Simulation summary

* amorphous phase of InGaZnO4 (3 K/ps quench), O atom (bonded to 1 In, 1 Ga and 1 Zn; 3.29 Å from the defect) at an O vacancy (charge 0; the missing O was bonded to 2 In, 1 Ga and 1 Zn; nearest metals Zn at 1.5 Å, In at 1.9 Å, Ga at 2.1 Å, In at 3.0 Å and Ga at 3.6 Å): r²SCAN (remark: not checked against measurements; a learned potential made the glass; includes a lasting rearrangement of the glass; with the core hole its sign may differ) O 1s binding energy shift without final-state effects, relative to the O average in the defect-free film 0.36 eV, ΔEB(O 1s, initial state) with respect to the same site in the defect-free cell 0.05 eV